the Os (0001)–YTaO₄ (010) (M′-fergusonite type) interface was studied in r²SCAN+rVV10 (remark: this method failed a lab check: a work of adhesion's change between two substrates), where its ideal work of separation equals 0.85 J m-2, its W_ad (capped at 2γ_metal) equals 0.85 J m-2 and its contact angle (CA) equals 140 degrees.

Fd-3m La2Zr2O7(110) on I-42d ZnSnP2(110) was studied in r²SCAN+rVV10, where its ideal work of separation equals 0.83 J m-2, its smallest cross-interface atomic separation equals 1.69 Å and its interface dipole potential equals -1.92 eV.

Within r²SCAN+rVV10, B2 ErMg (110) on rock-salt InTe (110) is found to have an ideal work of separation of 1.98 J m-2, a smallest cross-interface atomic separation of 2.92 Å and a Φ(ErMg) − Φ(InTe) of -0.66 eV.

Within r²SCAN+rVV10, hexagonal MoSe₂ (0001) on tetragonal Cu₂HgSiTe₄ (110) is found to have an ideal work of separation of 0.23 J m-2, a smallest cross-interface atomic separation of 2.45 Å and an interface dipole potential of -0.45 eV.

Within r²SCAN+rVV10, hexagonal WC (10-10) on tetragonal HfSiS (001) is found to have an ideal work of separation of 0.58 J m-2, a smallest cross-interface atomic separation of 1.82 Å and a Φ(WC) − Φ(HfSiS) of 0.87 eV.

monoclinic NbSb₂ (20-1) on C15 YNi₂ (100) was studied in r²SCAN+rVV10, where its ideal work of separation equals 2.50 J m-2, its smallest cross-interface atomic separation equals 2.41 Å and its Φ(NbSb₂) − Φ(YNi₂) equals 0.94 eV.

the Tl (0001)–TaN-terminated Ta₂N (10−11) (ε-Fe2N type) interface was studied in r²SCAN+rVV10, where its ideal work of separation equals 1.39 J m-2, its W_ad (capped at 2γ_metal) equals 0.94 J m-2, its contact angle (CA) equals 0 degrees and its metal–substrate distance equals 2.24 Å.

P6/mmm VB2(10-12) on P63/mmc AgAlO2(10-10) was studied in r²SCAN+rVV10 (remark: this method failed a lab check: work of separation), where its ideal work of separation equals 2.46 J m-2.

the Ni (001)–CaSnO₃ (001) (orthorhombic perovskite type) interface was studied in r²SCAN+rVV10 (remark: this method failed a lab check: a work of adhesion's change between two substrates), where its ideal work of separation equals 2.18 J m-2, its W_ad (capped at 2γ_metal) equals 2.18 J m-2 and its contact angle (CA) equals 105 degrees.

cubic ZnS (110) on rhombohedral RbDyS₂ (10-11) was studied in r²SCAN+rVV10, where its ideal work of separation equals 0.40 J m-2, its smallest cross-interface atomic separation equals 2.29 Å and its interface dipole potential equals 2.04 eV.

Fm-3m ZrO2(111) on R-3m SnSb2Te4(0001) was studied in r²SCAN+rVV10, where its ideal work of separation equals 0.40 J m-2, its smallest cross-interface atomic separation equals 2.90 Å and its interface dipole potential equals 0.26 eV.

Within r²SCAN+rVV10, hexagonal V₂AlC (0001) on hexagonal Ta₃AlC₂ (0001) is found to have an ideal work of separation of 5.40 J m-2, a smallest cross-interface atomic separation of 2.57 Å and a Φ(V₂AlC) − Φ(Ta₃AlC₂) of -0.27 eV.

Within r²SCAN+rVV10, tetragonal SnO₂ (110) on tetragonal Li₂CN₂ (100) is found to have an ideal work of separation of 1.15 J m-2, a smallest cross-interface atomic separation of 2.04 Å and an interface dipole potential of 1.64 eV.

the Ru (0001)–SrO-terminated SrTiO₃ (001) (cubic perovskite type) interface was studied in r²SCAN+rVV10 (remark: the interface didn't stay intact; this method failed a lab check: a work of adhesion's change between two substrates), where its ideal work of separation equals 0.89 J m-2, its W_ad (capped at 2γ_metal) equals 0.89 J m-2 and its contact angle (CA) equals 137 degrees.

cubic Sc₃InN (110) on cubic GaP (110) was studied in r²SCAN+rVV10 (remark: this method failed a lab check: work of separation), where its ideal work of separation equals 1.81 J m-2.

Within r²SCAN+rVV10, the Na (110)–LiTaO₃ (10−10) (lithium niobate type) interface (remark: this method failed its lab check) is found to have an ideal work of separation of 0.67 J m-2, a W_ad (capped at 2γ_metal) of 0.53 J m-2 and a contact angle (CA) of 0 degrees.